Computed values

Q: What does r2SCAN+rVV10 on rescaled rev-vdW-DF2 geometries give for Ru in place of one N atom 4.8 Å below the N-terminated ε-TaN(10-11) surface (Ru relaxes off the site) (remark: the same calculation in rev-vdW-DF2 missed its lab check on pure metals)?
A: The substitution energy (Ru taken from solid Ru, N returned to gaseous NH3 minus 3/2 H2) is 7.17 eV.

Task: estimate the LAK on r2SCAN geometries result for a Ga atom (bonded to 5 O; 3.58 Å from the defect) at an O vacancy holding one H (charge -1; as H on metal; the missing O was bonded to 1 In, 1 Ga and 2 Zn; nearest metals Zn at 1.6 Å, Zn at 1.9 Å, Ga at 2.2 Å, In at 2.6 Å and Ga at 3.0 Å) in amorphous InGaZnO4 (cooled at 3 K/ps) (remark: such values missed their lab check; a learned potential made the glass; metals trap two of the electrons, and in HSE06 such forms are almost never as stable as charge +1).
Answer: ⁷¹Ga quadrupolar coupling constant C_Q -16.4 MHz

Task: estimate the r2SCAN-D4//ωB97X-D3(BJ) result for the CF3CHCF3⁺ (rearranged) + H + 2e⁻ channel in the electron ionization of gas-phase CF3CH2CF3 (parent molecule: 1,1,1,3,3,3-hexafluoropropane).
Answer: thermodynamic energy threshold E_thr at 0 K 13.62 eV

Q: What does r²SCAN give for an O atom (bonded to 3 In at 2.04 to 2.08 Å) in amorphous mixed oxide of indium, gallium and zinc in the atomic proportions 2:2:1 (defect-free, quenched sample 3) (remark: such values missed their lab check; a learned potential made the glass)?
A: The ¹⁷O QCC (C_Q) is 4.84 MHz and the EFG tensor asymmetry is 0.56.

Q: What does r2SCAN ΔSCF on r2SCAN+rVV10 geometries give for a C atom (in C2H6N; bonded to 3 H and N; one of 2 alike) of the adsorbed product of the step SiMe3(NMe2) → SiMe3* + NMe2* on clean In2O3(111) (bixbyite, space group Ia-3) (coverage 0.56 per nm²) (remark: its lab check passed, but had no case like this; the product may have lower forms)?
A: The EB(C 1s) (adsorbate-free surface E_vac = 0, calibrated to one experimental line) is 290.38 eV.

Q: What does LAK on r2SCAN geometries give for a Ga atom (bonded to 5 O; 2.96 Å from the defect) at an O vacancy holding one H (charge +1; as H on metal; the missing O was bonded to 3 Ga; nearest metals Ga at 1.8 Å, Ga at 1.9 Å, Ga at 2.4 Å, Ga at 3.3 Å and Ga at 3.6 Å) in am-Ga2O3 (remark: such values missed their lab check; a learned potential made the glass)?
A: The ⁷¹Ga quadrupolar coupling constant C_Q is 13.6 MHz.

Task: estimate the r2SCAN ΔSCF on r2SCAN+rVV10 geometries result for an F atom (in BF2; bonded to B; one of 2 alike) of reacted BF3 (split into CH3BF2 (with CH3 from the slab, with no bond to the surface) and F (on Si)) on Si(111), with one CH3 on each top Si atom (coverage 0.87 per nm²) (remark: not checked against measurements; other products may be lower).
Answer: F 1s binding energy shift relative to F bonded to B in gas-phase BF3 -2.99 eV, F 1s BE shift, initial-state part (reference: F bonded to B in gas-phase BF3) -1.17 eV and F 1s core-level shift minus its initial-state part, relative to F bonded to B in gas-phase BF3 -1.82 eV

Q: What does ωB97M-V//ωB97X-D3(BJ) give for the gas-phase dissociation As(OMe) → As + OCH3 (remark: not checked against measurements)?
A: The bond dissociation energy at 0 K is 2.68 eV.

Task: estimate the r2SCAN+rVV10 on rescaled rev-vdW-DF2 geometries result for Ta in place of one Co atom 3.0 Å below the Co/Si-terminated CoSi(100) surface (remark: the same calculation in rev-vdW-DF2 missed its lab check on pure metals; the slab may have a lower magnetic state; the clean slab may be magnetic).
Answer: substitution energy of Ta for Co relative to solid Ta and ferromagnetic bulk Co 2.15 eV

Q: What does r2SCAN (VASP) give for Fe on Ga's site at the coherent twin boundary on (111) in GaAs (F-43m) (a rotation twin, charge 0)?
A: The Bader charge on Fe at the site closest to the fault plane is 0.8 e, the d_min(Fe–As) at the site closest to the fault plane is 2.428 Å, the distance of the Fe atom from its nominal position when occupying the site nearest the fault plane is 0.01 Å, the Q_Bader(Fe), far from the fault is 0.8 e, the shortest nearest-neighbour distance d(Fe–As) at a site remote from the fault is 2.427 Å and the off-center displacement of Fe far from the fault is 0.00 Å.

Task: estimate the HSE06-D3(BJ)//r2SCAN+rVV10 result for the reaction Ru(cymene)(chd) → C16H21Ru* + H* (by C-H scission; Ru(cymene)(chd) = (1,3-cyclohexadiene)(p-cymene)ruthenium) on a-WO3 with 4.1 OH/nm² (W native oxide model) (1.46 nm² cell) (remark: r2SCAN+rVV10 missed its lab check on barriers; a lower path may exist; an electron probably moves on adsorption; its electronic state is in doubt; one patch of a glass that a learned potential made; the adsorbed molecule is an ion).
Answer: activation barrier from the adsorbed state 1.50 eV

Task: estimate the PBEsol result for the asymmetric 51.7° grain boundary (6 -8 5)/(2 0 -1) (Σ25) in fluorite CoSi2 (remark: not checked against measurements; may depend on the cell's size).
Answer: grain boundary energy 1.21 J m-2

Task: estimate the r2SCAN+rVV10 result for one NO molecule in hydrogenated amorphous silicon carbonitride (a-SiCN:H, 39 at.% H, Si36N22C28H54 cell) (at one cell's bottleneck, centred 1.95 Å from the nearest atom of the undisturbed glass, closest contact N to H 2.12 Å, at the transition state) (remark: the glass is a bond-switching model; the search can miss sites where the gas takes an electron or reacts).
Answer: ω_harm of the guest (highest mode, fixed host) 1910 1/cm, 2nd highest harmonic frequency from the guest-only partial Hessian 230 1/cm, 3rd highest harmonic frequency of the guest (host atoms fixed) 180 1/cm, 4th highest harmonic eigenfrequency of the guest with the glass immobilised 140 1/cm and 5th highest harmonic eigenfrequency of the guest with the glass immobilised 130 1/cm

Q: What does r²SCAN give for an extra Cu atom in amorphous sp²-bonded BN (mean over cells' lowest sites) (remark: not checked against measurements; the glass is a bond-switching model; the guest binds to a flaw of the glass in some cells; a charge between them is left out, as it didn't stay on the guest)?
A: The transition level (+/-) above Ev is 1.70 eV.

Task: estimate the PBEsol ΔSCF on r2SCAN+rVV10 geometries result for a C atom (in C3NiO3; bonded to O and Ni) of reacted Ni(CO)4 (split into C3NiO3 (on Al and Ni) and CO (on Ni)) on bare NiAl(110) (coverage 1.08 per nm²) (remark: not checked against measurements; other products may be lower).
Answer: C 1s BE shift (adsorbate-free surface WF added, ref. C bound to O and Ni in Ni(CO)4 gas) -3.02 eV

Q: What does r2SCAN+rVV10 give for Cl-adsorbed β-Si3N4(10-10) (9.1 atoms/nm² added to the pristine surface) (1.32 nm² cell) (remark: a rebuilt layer, which a real surface needn't reach)?
A: The mean net atomic charge (Bader) before modification, surface N that gains 1 added Cl neighbours is -2.28 e, the average Bader charge on surface N atoms with 1 added Cl, after surface modification is -1.69 e, the avg. N-Si back bond length, surface before modification, intact bonds, surface N with 1 added Cl is 1.614 Å and the mean bond distance from surface N carrying 1 added Cl to its back-bonded Si neighbours, intact bonds, after modification is 1.726 Å.

Q: What does ωB97M-V/C-PCM//B3LYP-D4 give for Si-N bond breaking by HF(aq) in SiBN modeled as a Si(NH2)3-NHBH2 cluster (3 further explicit waters, etchant at 1 mol/L, associative path) (remark: this method missed its lab check)?
A: The Gibbs free energy of the product complex relative to the separated reactants at 25 °C is -76.3 kJ/mol.

Task: estimate the transition-state theory on r2SCAN+rVV10 result for the reaction EtSH → SEt* + H* (by S-H scission; EtSH = ethanethiol) on amorphous HfO2 with 6.7 OH per nm² (1.19 nm² cell, gas at 10 Pa) (remark: this method missed its lab check on sticking probabilities; one patch of a glass that a learned potential made; other bonds change too; the product can fall back, so it assumes a further step that takes 1 s; with estimated vibrations).
Answer: log10 of the site-normalized net reaction rate in s⁻¹ at 150 °C, with competing channels neglected -3.0, log10 of the site-normalized net reaction rate in s⁻¹ at 250 °C, with competing channels neglected -5.0, log10 of the site-normalized net reaction rate in s⁻¹ at 350 °C, with competing channels neglected -6.3 and log10 of the site-normalized net reaction rate in s⁻¹ at 450 °C, with competing channels neglected -7.3

Q: What does rev-vdW-DF2 give for ZrCl4/Rh(111), clean surface (coverage 1.01 per nm², intact) (remark: the same calculation in r2SCAN+rVV10 missed its lab check)?
A: The adsorption energy, negative when adsorption is favourable is -2.31 eV.

Task: estimate the rev-vdW-DF2//r2SCAN+rVV10 result for the reaction O-H* + SiH3(NSi2H6) → O-SiH2(NSi2H6)* + H2 (first ligand exchange) on hydroxylated α-cristobalite SiO2(101) (single silanols, 4.9 OH/nm²) (1.63 nm² cell) (remark: r2SCAN+rVV10 missed its lab check on barriers; includes a rearrangement after desorption).
Answer: overall activation energy (maximum energy increase from any state to any later state, including desorption) 1.48 eV

Task: estimate the scalar-relativistic CCSD(T) result for an isolated system of one neutral beryllium atom and one neutral sulfur atom (lowest electronic state found, spin-unrestricted) (remark: less sure, as one determinant describes the pair poorly; unlike r2SCAN's).
Answer: number of excess majority-spin electrons at a distance of 0.07 Å 0.00

Q: What does PBEsol on rescaled r2SCAN geometries give for mode I cleavage on (01-12) in bismuth (R-3m) (A7 structure, cut between atomic planes 3.07 Å apart) (remark: not checked against measurements)?
A: The sum of the unrelaxed surface energies of the two cleavage faces (γ1 + γ2) is 0.908 J m-2 and the rigid-block cohesive strength estimated at the separation of maximum traction in r2SCAN is 6.71 GPa.

Task: estimate the rev-vdW-DF2 result for an adlayer of CoCp on Al/Co-terminated CoAl(110) (0.91 nm² cell) (remark: not checked against measurements).
Answer: mean energy of formation per adsorbate from Co(s), CH4(g) and H2(g) at 1.1 per nm² 4.89 eV, mean energy of formation per adsorbate from Co(s), CH4(g) and H2(g) at 3.3 per nm² 5.18 eV and mean energy of formation per adsorbate from Co(s), CH4(g) and H2(g) at 4.4 per nm² 5.46 eV

Q: What does r2SCAN on an unrelaxed geometry taken from a crystal give for gaseous Fe(C8H14NO)2 (C8H14NO has SMILES CC([O-])=CC(C)=NC(C)C) (from the crystal with space group Iba2, 4 formula units per primitive cell)?
A: The energy of the S = 1 state relative to the S = 2 state is 94 kJ/mol and the energy of the S = 0 state relative to the S = 2 state is 208 kJ/mol.